formula & symmetry & system & method & remark & γ$_{surf}$ [J/m^2] \\
\hline
(100) Sc$_2$S$_2$Se surface & I$\bar{4}$m2 & film thickness 5.7 Å & r²SCAN+D3(BJ) & doubtful: it includes the strain energy of another functional's geometry & 0.76 \\
CoNi4Si10 & C2/m & (001) surface, 8.1 Å film & MACE-MPA-0 (machine-learned potential) & - & 1.42 \\